r²SCAN predicts that Na2CoO3 (C2/m, #12) has a calculated density of 4.23 g cm⁻³, a formation energy with respect to competing phases of 7 meV/atom and a cohesive energy (E_coh) of 4.03 eV atom⁻¹.

r2SCAN+U gives NbVMoO8 (P1, #1) a calculated density of 4.11 g cm⁻³ and a formation energy with respect to competing phases of 46 meV/atom.